DFT results

With DFT (LDA), we obtain for zinc-blende BeTe an εs of 8.4. In experiments on SrS (Fm-3m), the static permittivity is 9.4. With revPBE, we obtain for B1 SrS an εs of 12.5. Experiment gives NaCl (Fm-3m) a static permittivity of 6 (rock salt). With DFT-PBE, we obtain for NaCl an εs of 6.6. Experimentally, NaBr (Fm-3m) has a static permittivity of 6.11 (NaCl structure, 200 K). With r2SCAN+D3, we obtain for rock-salt NaBr an εs of 5.7. Experiment gives TiMgO3 (R-3) a static permittivity of 16. Calculations on ilmenite-type TiMgO3 with DFT-PBEsol yield an εs of 19.0. As measured, Ti2Nd2O7 (P21) has a static permittivity of 36.5 ((110) layered perovskite, at microwave frequency). Calculations on layered perovskite Ti2Nd2O7 with DFT-r2SCAN yield an εs of 37.1. Calculations on cristobalite-type BPO4 (I-4) with r2SCAN+D4 yield an εs of 4.8. Experiment gives ZnBa2Si2O7 (C2/c) a static permittivity of 7.5 (ceramic, at microwave frequency). Calculations on monoclinic ZnBa2Si2O7 (C2/c) with B3LYP yield an εs of 9.5. Calculations on orthoferrite FeYbO3 with DFT-HSE06 yield an εs of 28.6. As measured, Mo2Ag2O7 (P-1) has a static permittivity of 13.3 (ceramic, microwave frequency, sintered at 460 °C). With r2SCAN+rVV10, we obtain for triclinic Mo2Ag2O7 (P-1) an εs of 15.7. Experimentally, SnBaO3 (Pm-3m) has a static permittivity of 18 (perovskite, 298 K). Calculations on cubic SnBaO3 with r2SCAN0 yield an εs of 16.5. Calculations on spinel Cr2ZnO4 with DFT-PBE yield an εs of 11.4. When BaCuB2O5 (C2) is measured, the static permittivity is 7.3 (ceramic, microwave frequency). Calculations on BaCuB2O5 (C2) with r2SCAN, with HSE06's ε∞ yield an εs of 7.5. In the lab, InI (Cmcm) shows a static permittivity of 25.7. Calculations on orthorhombic InI (Cmcm) with DFT-r2SCAN yield an εs of 49.8. When ZnMoO4 (P-1) is measured, the static permittivity is 8.67 (ceramic, microwave frequency). Calculations on ZnMoO4 (P-1) with B3LYP yield an εs of 8.7. As measured, MoSrO4 (I41/a) has a static permittivity of 9.49 (ceramic, microwave frequency). Calculations on scheelite-type MoSrO4 (I41/a) with r2SCAN+D3 yield an εs of 9.2. When TlCl (Pm-3m) is measured, the static permittivity is 32.2 (293 K, at 1-100 kHz). With r2SCAN+rVV10, we obtain for B2 TlCl an εs of 39.2. In experiments on GaAs (F-43m), the static permittivity is 13.2 (zincblende, 300 K). Calculations on GaAs with HSEsol yield an εs of 12.7. In experiments on Ca3ZrSi2O9 (P21/c), the static permittivity is 10.6 (ceramic, at microwave frequency). With RPBE, we obtain for Ca3ZrSi2O9 (P21/c) an εs of 14.1. As measured, InAs (F-43m) has a static permittivity of 14.6 (zincblende, 298 K). Calculations on InAs with HSEsol yield an εs of 14.7. As measured, CaMg(CO3)2 (R-3) has a static permittivity of 6.8 (dolomite, at GHz frequency). With PBE0, we obtain for dolomite CaMg(CO3)2 (R-3) an εs of 7.4. Experimentally, SmScO3 (Pnma) has a static permittivity of 18 (perovskite, single crystal). Calculations on SmScO3 (Pnma) with r2SCAN+D3 yield an εs of 23.1. Calculations on cubic spinel Cr2CdO4 with PBEsol+U (remark: on the crystal relaxed again in that) yield an εs of 10.4. With r2SCAN+U, with HSE06's ε∞, we obtain for cubic Ti4CdCu3O12 (Im-3) an εs of 128.0.